Calculated properties

With hybrid DFT (HSE06), we obtain for an In dangling bond (backed by two As and one O) near the interface of HfO2 on In-terminated InAs(001) (0.2 Å into the InAs from interface 1, the upper cation-terminated (001) face of InAs against HfO2, Fermi level at the VBM of InAs, against H2 molecules) (remark: one site in one model; not checked against measurements) a formation energy relative to the H-passivated site (q = +1) of -0.69 eV, a formation energy relative to the H-passivated site (q = 0) of 0.31 eV and a formation energy relative to the H-passivated site (q = -1) of 1.30 eV.